Compound & Space group & Method & E_form [eV/atom] \\
\hline
MoGeSi & P4/nmm & PET-OMat-S (machine-learned potential) & -0.30 \\